* RbNa2Bi (Pmmn), (100) surface, 10.9 Å film: r²SCAN+rVV10 ionisation energy 3.32 eV
* (010) Pb4MgSe5 surface (C2/m), 8.4 Å film: HSE ionisation energy 5.13 eV
* NaAcTe2, (11-20) film, about 9 Å thick ({110} on the underlying cubic axes): HSE ionisation energy 4.89 eV
* (010) monoclinic wolframite-type WCuO4 surface, 11.0 Å film: HSEsol (remark: not the ground state) ionisation energy 9.17 eV